SOGGA run on CdPb3S3Se in R3m finished: conduction-band effective mass = 0.58 mₑ
r2SCAN run on tetragonal Ag2 Cu1 P1 Se4 in I-4, tetragonal finished: conduction-band effective mass = 0.10 mₑ